Calculated properties

compound & theory & remark & result \\
\hline
RbBr (100) grown on Ba$_2$NF (10$\bar{1}$4) & r2SCAN+rVV10 with HSE06 band edges & - & valence band offset E$_v$(RbBr) − E$_v$(Ba$_2$NF) -3.65 eV; conduction band offset E$_c$(RbBr) − E$_c$(Ba$_2$NF) -0.12 eV \\
amorphous Al$_{0.8}$Ga$_{0.2}$O$_{1.5}$/GaN heterojunction & dielectric-dependent PBE0 & a learned potential made the glass & theoretical E$_g$ (insulator) 6.601 eV \\
interface of Si$_{0.03125}$Ge$_{0.96875}$ with ZnSe$_{0.8125}$Te$_{0.1875}$, coherently strained to (110)-oriented GaAs & HSE06 + SOC & - & valence band offset E$_v$(Si$_{0.03125}$Ge$_{0.96875}$) − E$_v$(ZnSe$_{0.8125}$Te$_{0.1875}$) 1.161 eV; theoretical E$_g$(Si$_{0.03125}$Ge$_{0.96875}$) 0.720 eV; theoretical E$_g$(ZnSe$_{0.8125}$Te$_{0.1875}$) 2.020 eV \\
ZnGeN$_2$ (010) grown on CuBSe$_2$ (101) & r2SCAN+rVV10 with HSE06 band edges & - & valence band offset E$_v$(ZnGeN$_2$) − E$_v$(CuBSe$_2$) -1.78 eV; conduction band offset E$_c$(ZnGeN$_2$) − E$_c$(CuBSe$_2$) -0.86 eV \\